Computed values

compound; space group; system; theory; result
ZrTaNb2; Fm-3m; -; LDA (VWN); "density of states within about 0.2 eV of the Fermi level 1.706 states/eV per atom; mean Fermi velocity 4.398 10⁵ m/s"
trigonal Co9TiTa2; P-3m1; biaxial ε_∥ = +3%, (0001) plane; PET-MAD-S 1.6 (machine-learned potential); volume 12.0 Å³ per atom